First-principles data

Compound & System & Method & Remark & Result \\
\hline
disordered RuO2 layer on Ru(0001), with 3.8 OH per nm² (a model of ruthenium's native oxide) & bis(ethylcyclopentadienyl)ruthenium adsorbed on a full inhibitor layer of pyridine (bound by pyridine → pyridine*; 1.9 per nm²), 1.57 nm² cell, gas at 10 Pa & transition-state theory on optB88-vdW//r2SCAN+rVV10 & not checked against measurements; its electronic state is in doubt; one patch of a glass that a learned potential made; the reference layer relaxed to a lower form; with estimated vibrations & log10 of the equilibrium fractional coverage by the intact molecule at 250 °C, ignoring reactions -1.8 \\
Si(100)-(2×1), with one H on each dimer atom, carrying the product of Ru(chd)(CO)3 → Ru(chd)(CO)2* + CO & H2 adsorbed, surface cell area 1.18 nm² & transition-state theory on HSE06-D3(BJ)//r2SCAN+rVV10 & not checked against measurements & log10 of the rate coefficient for molecular desorption in s⁻¹ at 150 °C 12.5; log10 of the rate coefficient for molecular desorption in s⁻¹ at 250 °C 12.5; log10 of the rate coefficient for molecular desorption in s⁻¹ at 350 °C 12.5; log10 of the rate coefficient for molecular desorption in s⁻¹ at 450 °C 12.4 \\
amorphous SiO2 with 4.1 OH per nm² & reaction O-H* + SiH2I2 → O-SiHI2* + H2 at a full inhibitor layer of (dimethylamino)trimethylsilane (bound by SiMe3(NMe2) + H* → SiC3H9* + C2H7N; 2.8 per nm²), 1.45 nm² cell, gas at 10 Pa & transition-state theory on rev-vdW-DF2//r2SCAN+rVV10 & not checked against measurements; one patch of a glass that a learned potential made; the slab has a lower form; with estimated vibrations & log10 of the net rate per site in s⁻¹ at 250 °C, ignoring competing reactions -20.0; log10 of the net rate per site in s⁻¹ at 400 °C, ignoring competing reactions -15.7; log10 of the net rate per site in s⁻¹ at 550 °C, ignoring competing reactions -13.0 \\
a-HfO$_{2}$ with 6.7 F/nm² & reaction MoOCl4 → MoOCl3* + Cl* (with one of the surface's O pulled off it and onto the Mo in the product's settled form), surface cell area 1.19 nm², p = 10 Pa & transition-state theory on HSE06-D3(BJ)//r2SCAN+rVV10 & r2SCAN+rVV10 missed its lab check on sticking probabilities; a lower path may exist; an unconfirmed saddle; one patch of a glass that a learned potential made; the slab has a lower form; with estimated vibrations & k$_{B}$ T² d ln k/dT for the reaction from the adsorbed state at 250 °C 0.99 eV; log10 of the surface reaction rate constant relative to the adsorbed state, k in s⁻¹, T = 250 °C 3.3; log10 k$_{r}$ (reverse reaction, k$_{r}$ in s⁻¹) at 250 °C -2.1; base-10 logarithm of the per-site forward rate in s⁻¹ at 250 °C, assuming no reverse reaction 3.2 \\
bare W(110) & reaction HfCp(NMe2)3 → Hf(C5H5)(NMe2)2* + NMe2* (HfCp(NMe2)3 = (cyclopentadienyl)tris(dimethylamido)hafnium) at a full inhibitor layer of 1-octanethiol (bound by OctSH → C8H17S* + ½ H2; 6.1 per nm²), 1.48 nm² cell, gas at 10 Pa & transition-state theory on optB88-vdW//r2SCAN+rVV10 & not checked against measurements; a structure isn't fully relaxed; a surface atom is drawn up, over an unknown barrier; from a constrained structure, not a true saddle; with estimated vibrations & log10 of the surface reaction rate constant relative to the adsorbed state, k in s⁻¹, T = 250 °C -97.4 \\
a-Si$_{3}$N$_{4}$ slab terminated by NH$_{2}$ (4.3 nm⁻²) and NH (4.3 nm⁻²) & reaction N-H* + Mn(iPr-amd)2 → N-Mn(iPr-amd)* + HiPr-amd (Mn(iPr-amd)2 = bis(N,N'-diisopropylacetamidinato)manganese), surface cell area 2.33 nm², p = 10 Pa & transition-state theory on ωB97M-V//r2SCAN+rVV10 & r2SCAN+rVV10 missed its lab check on sticking probabilities; a higher saddle may lie on the way; its edge-sharing tetrahedra may be unusually reactive; one patch of a glass that a learned potential made; the slab has a lower form & log10 k$_{r}$ (reverse reaction, k$_{r}$ in s⁻¹) at 250 °C 11.1; log10 of the reactive uptake coefficient at 250 °C -0.5 \\
bare TiN(100) surface & Mo(CO)6 adsorbed on a full inhibitor layer of trimethoxy(propyl)silane (bound by Si(nPr)(OMe)3 → SiC5H13O2* + CH3O*; 1.7 per nm²), surface cell area 1.78 nm², p = 10 Pa & transition-state theory on optB88-vdW//r2SCAN+rVV10 & not checked against measurements; with estimated vibrations & log10 of the equilibrium fractional coverage by the intact molecule at 250 °C, ignoring reactions -7.9 \\
bare Cu(111) slab & Co(CO)3(NO) adsorbed on a full inhibitor layer of aniline (bound by aniline → C6H6N* + ½ H2; 5.4 per nm²), less one molecule per cell,, surface cell area 1.48 nm² & r2SCAN+rVV10 & not checked against measurements & energy change on adsorption of the intact molecule (negative if bound) -0.26 eV \\
amorphous Al2O3 with 7.2 OH per nm² & reaction O-H* + WOCl4 → O-WOCl3* + HCl at a full inhibitor layer of (dimethylamino)trimethylsilane (bound by SiMe3(NMe2) + H* → SiC3H9* + C2H7N; 2.7 per nm²), less one molecule per cell,, 1.11 nm² cell, gas at 10 Pa & transition-state theory on optB88-vdW//r2SCAN+rVV10 & not checked against measurements; one patch of a glass that a learned potential made; the slab has a lower form; with estimated vibrations & log10 of the net rate per site in s⁻¹ at 250 °C, ignoring competing reactions 4.1; log10 of the net rate per site in s⁻¹ at 400 °C, ignoring competing reactions 4.0; log10 of the net rate per site in s⁻¹ at 550 °C, ignoring competing reactions 4.0 \\
bare Ru(0001) slab & reaction HfCl4 → HfCl3* + Cl* at a full inhibitor layer of acetone (bound by acetone → C3H5O* + ½ H2; 4.4 per nm²), surface cell area 1.57 nm² & optB88-vdW//r2SCAN+rVV10 & not checked against measurements; the inhibitors move aside, over an unknown barrier & reaction energy from the separated reactants to the adsorbed products -1.25 eV \\
bare Co(0001) slab & MoCl5 adsorbed on a full inhibitor layer of butanal (bound by butanal → C4H7O* + ½ H2; 6.1 per nm²), surface cell area 1.47 nm² & r2SCAN+rVV10 & the adsorbed precursor is ionized, so this holds only at about one per cell & closest Mo···H contact, Mo of the molecule to H of an inhibitor 2.81 Å; Δz of the precursor's Mo from the undisturbed layer's top heavy atom, positive above it 3.0 Å; net molecular charge in the adsorbed state (Bader partitioning) -0.57 e \\
amorphous Ta$_{2}$O$_{5}$ film surface with an areal OH density of 4.7/nm² & (1,3-cyclohexadiene)(p-cymene)ruthenium adsorbed, surface cell area 1.27 nm², p = 10 Pa & transition-state theory on HSE06-D3(BJ)//r2SCAN+rVV10 & not checked against measurements; one patch of a glass that a learned potential made; the slab has a lower form & log10 of the equilibrium fractional coverage by the intact molecule at 250 °C, ignoring reactions -0.1 \\
amorphous TiO2 with 4.1 OH per nm² & reaction Mo(C6H6)2 → Mo(C6H6)* + C6H6, 1.46 nm² cell & optB88-vdW//r2SCAN+rVV10 & r2SCAN+rVV10 missed its lab check on barriers; a lower path may exist; a spin crossing wasn't calculated; an electron probably moves on adsorption; one patch of a glass that a learned potential made; the adsorbed molecule is an ion; the saddle covers only part of the step; the saddle may be that of another motion & energy barrier with respect to the adsorbed state 1.18 eV \\
clean NiSi(010) (Pnma setting, b the shortest axis) & reaction Hf(NEtMe)4 → Hf(NEtMe)3* + NEtMe* (with further changes of bonds; Hf(NEtMe)4 = tetrakis(ethylmethylamido)hafnium), surface cell area 2.26 nm², p = 10 Pa & transition-state theory on optB88-vdW//r2SCAN+rVV10 & r2SCAN+rVV10 missed its lab check on sticking probabilities; other bonds change too; the product can fall back, so it assumes a further step that takes 1 s; the saddle may be that of another motion; the slab has a lower form; with estimated vibrations & log10 of the net rate per site in s⁻¹ at 150 °C, ignoring competing reactions -10.6; log10 of the net rate per site in s⁻¹ at 250 °C, ignoring competing reactions -8.4; log10 of the net rate per site in s⁻¹ at 350 °C, ignoring competing reactions -9.0; log10 of the net rate per site in s⁻¹ at 450 °C, ignoring competing reactions -10.6 \\
distorted bare cubic TaN(100) surface & tricarbonyl(cycloheptatriene)molybdenum adsorbed, surface cell area 1.54 nm² & transition-state theory on r2SCAN+rVV10 & not checked against measurements; a structure isn't fully relaxed; its electronic state is in doubt; the adsorbed molecule has a nearly broken bond; the ideal slab's distortion is peculiar to this cell & Arrhenius desorption activation energy of the intact molecule at 250 °C 3.84 eV; log₁₀ of the Arrhenius prefactor for desorption of the intact molecule, in s⁻¹, at 250 °C 21.0; log10 of the rate coefficient for molecular desorption in s⁻¹ at 150 °C -24.7; log10 of the rate coefficient for molecular desorption in s⁻¹ at 250 °C -16.0; log10 of the rate coefficient for molecular desorption in s⁻¹ at 350 °C -10.0; log10 of the rate coefficient for molecular desorption in s⁻¹ at 450 °C -5.8 \\
hydrogen-passivated Si$_{0.5}$Ge$_{0.5}$(100)-(2×1) surface with a single H on every dimer atom & reaction Si-H* + SiCl4 → Si-Cl* + SiHCl3, surface cell area 1.22 nm² & r2SCAN+rVV10 & not checked against measurements; one random arrangement of the alloy & reaction energy from the separated reactants to the adsorbed products -0.40 eV; overall reaction energy, separated reactants to separated products -0.08 eV; energy required to desorb the gaseous product 0.32 eV \\
hydroxyl-covered hexagonal La$_{2}$O$_{3}$(0001) (OH coverage 10.0 nm⁻²) & bis(ethylcyclopentadienyl)ruthenium adsorbed on a full inhibitor layer of aniline (bound by aniline + OH* → C6H6N* + H2O; 3.3 per nm²), less one molecule per cell,, surface cell area 1.20 nm² & transition-state theory on HSE06-D3(BJ)//r2SCAN+rVV10 & not checked against measurements; the slab has a lower form; the surface has many forms, and lower ones may exist; with estimated vibrations & Arrhenius desorption activation energy of the intact molecule at 250 °C 0.95 eV; log10 of the rate coefficient for molecular desorption in s⁻¹ at 150 °C 7.0; log10 of the rate coefficient for molecular desorption in s⁻¹ at 250 °C 9.1; log10 of the rate coefficient for molecular desorption in s⁻¹ at 350 °C 10.6 \\
GaN(0001) with 0.75 ML OH + 0.25 ML H$_{2}$O on the surface Ga atoms & tricarbonyl(trimethylenemethane)ruthenium adsorbed, surface cell area 1.05 nm² & r2SCAN+rVV10 & not checked against measurements; the polar slab has an unscreened field; the slab has a lower form & energy change on adsorption of the intact molecule (negative if bound) -0.53 eV \\
bare Mo(110) & reaction Ru(cymene)(chd) → Ru(cymene)* + chd* (Ru(cymene)(chd) = (1,3-cyclohexadiene)(p-cymene)ruthenium), 1.12 nm² cell & rev-vdW-DF2//r2SCAN+rVV10 & r2SCAN+rVV10 missed its lab check on barriers; a higher saddle may lie on the way; crowded by its periodic images; the adsorbed molecule has a nearly broken bond & energy barrier with respect to the adsorbed state 1.98 eV \\
model of the native oxide film on cobalt, wurtzite CoO(0001) with bridging OH at a surface density of 5.7 nm⁻² & H2O adsorbed on a full inhibitor layer of butanethiol (bound by BuSH + OH* → C4H9S* + H2O; 5.7 per nm²), surface cell area 1.40 nm², p = 10 Pa & transition-state theory on HSE06-D3(BJ)//r2SCAN+rVV10 & r2SCAN+rVV10 missed its lab check on layers' densities and losses; includes a rearrangement of the surface; may be too slow, as its settled product isn't used & log10 of the equilibrium fractional coverage by the intact molecule at 250 °C, ignoring reactions -11.4 \\
model native oxide of Mo: a-MoO$_{3}$, 4.1 OH nm⁻² & HfCl4 adsorbed on a full inhibitor layer of bis(dimethylamino)dimethylsilane (bound by SiMe2(NMe2)2 + H* → SiC4H12N* + C2H7N; 2.0 per nm²), surface cell area 1.46 nm² & HSE06-D3(BJ)//r2SCAN+rVV10 & not checked against measurements; one patch of a glass that a learned potential made & energy change on adsorption of the intact molecule (negative if bound) -0.92 eV \\
a-WO$_{3}$ with 4.1 OH/nm² (W native oxide model) & reaction O-[C5H13O2Si]* + HfCl4 → O-HfCl3* + [C5H13O2Si]Cl at a full inhibitor layer of trimethoxy(propyl)silane (bound by Si(nPr)(OMe)3 + H* → SiC5H13O2* + CH4O; 2.0 per nm²), less one molecule per cell,, surface cell area 1.46 nm² & optB88-vdW//r2SCAN+rVV10 & not checked against measurements; one patch of a glass that a learned potential made & overall reaction energy, separated reactants to separated products 0.34 eV \\
bare WC(0001), ending in W & MoO2Cl2 adsorbed on a full inhibitor layer of aniline (bound by aniline → C6H6N* + ½ H2; 3.4 per nm²), less one molecule per cell,, 0.88 nm² cell & r2SCAN+rVV10 & not checked against measurements; the layer has a lower form & energy change on adsorption of the intact molecule (negative if bound) -4.68 eV \\
bare Si-Co-Si-terminated CoSi$_{2}$(111) surface & reaction HfCl4 → HfCl3* + Cl* at a full inhibitor layer of butanethiol (bound by BuSH → C4H9S* + H*; 3.6 per nm²), less one molecule per cell,, surface cell area 1.10 nm² & optB88-vdW//r2SCAN+rVV10 & not checked against measurements & reaction energy from the separated reactants to the adsorbed products -0.81 eV \\